Calculated properties

| Crystal | Space group | System | Functional | Remark | Relaxed cleavage energy (sum over both faces) [J/m^2] |
|---|---|---|---|---|---|
| Rh | Fm-3m | cleavage through a sheet of Te on Rh sites in the (111) plane, 4.0 Te per nm² or 1 per 4 primitive cells of the plane, neutral cell, cut between atomic planes 2.19 Å apart | RPBE on rescaled r2SCAN geometries | not checked against measurements | 2.56 |